r²SCAN and r²SCAN+rVV10 predicts that Si2Te3S in Cm has a highest polar longitudinal frequency of 522 cm-1.

r²SCAN + SOC gives hole-type charge carriers in Ba2MgBi2 in Cmc21 (remark: The undoped crystal's own electrons and holes change the coefficient by 10 μV/K or more up to 10¹⁸ per cm³ at 600 K and up to 10¹⁹ at 900 K, and the second set's often at heavier doping and lower temperature too. Those values, of which some even have their sign reversed, hang on the gap, and on giving electrons and holes the same relaxation time. r2SCAN usually makes a gap too narrow. HSE06 gives these bands a gap of 0.47 eV) a Seebeck coefficient at 600 K (doping 1e+18 per cm³) of 420 μV/K, a Seebeck coefficient at 600 K (doping 1e+19 per cm³) of 326 μV/K, a Seebeck coefficient at 600 K (doping 1e+20 per cm³) of 161 μV/K and a Seebeck coefficient at 600 K (doping 1e+21 per cm³) of 37 μV/K.

DFT-r2SCAN predicts that C14 zirconium dialuminide has a highest phonon energy of 60 meV.

r²SCAN+rVV10 predicts that NiGa2Se4 in P-3m1 has a mean phonon frequency (Ni) of 164 cm-1, a mean phonon frequency (Ga) of 176 cm-1 and a mean phonon frequency (Se) of 157 cm-1.

r²SCAN + SOC gives hole-type charge carriers in potassium lithium yttrium fluoride in P21/c (remark: The holes are so heavy that they may hop rather than move in bands, which the calculation assumes) a Seebeck coefficient at 600 K (doping 1e+18 per cm³) of 833 μV/K, a Seebeck coefficient at 600 K (doping 1e+19 per cm³) of 634 μV/K, a Seebeck coefficient at 600 K (doping 1e+20 per cm³) of 436 μV/K and a Seebeck coefficient at 600 K (doping 1e+21 per cm³) of 235 μV/K.

r²SCAN+rVV10 gives yttrium sesquiselenide in Fddd (T = 600 K) a lattice thermal conductivity within one 100 nm grain (a) of 1.4 W/(m K), a lattice thermal conductivity within one 100 nm grain (b) of 1.3 W/(m K) and a lattice thermal conductivity within one 100 nm grain (c) of 1.4 W/(m K).

DFT-r2SCAN predicts that Y2HfN3 in Immm has a plasma energy (a) of 5.3 eV, a plasma energy (b) of 5.5 eV and a plasma energy (c) of 5.1 eV.

r²SCAN + SOC gives cobalt diarsenide in Pnnm (remark: The undoped crystal's own electrons and holes change the coefficient by 10 μV/K or more up to 10²¹ per cm³ at 300 K, up to 10²¹ at 600 K and up to 10²¹ at 900 K, and the second set's often at heavier doping and lower temperature too. Those values, of which some even have their sign reversed, hang on the overlap, and on giving electrons and holes the same relaxation time. r2SCAN can close a real gap. HSE06 gives these bands no gap) a undoped Seebeck coefficient (300 K) of -8 μV/K, a undoped Seebeck coefficient (600 K) of -15 μV/K and a undoped Seebeck coefficient (900 K) of -23 μV/K.

DFT-r2SCAN gives Mg2CdO3 in Cc (T = 300 K) a frequency below which heat is carried in 100 nm grains (50%) of 78 cm-1 and a frequency below which heat is carried in 100 nm grains (90%) of 285 cm-1.

r²SCAN and HSE06 gives sternbergite (AgFe2S3) a highest polar longitudinal frequency of 411 cm-1.

DFT-r2SCAN predicts that CaAlGeF in P4/nmm has a rms displacement along one axis at 298 K (Ca) of 0.105 Å, a rms displacement along one axis at 298 K (Al) of 0.096 Å, a rms displacement along one axis at 298 K (Ge) of 0.095 Å and a rms displacement along one axis at 298 K (F) of 0.104 Å.

r²SCAN + SOC gives hole-type charge carriers in bismuth indate in R3c a Seebeck coefficient at 600 K (doping 1e+18 per cm³) of 837 μV/K, a Seebeck coefficient at 600 K (doping 1e+19 per cm³) of 638 μV/K, a Seebeck coefficient at 600 K (doping 1e+20 per cm³) of 440 μV/K and a Seebeck coefficient at 600 K (doping 1e+21 per cm³) of 242 μV/K.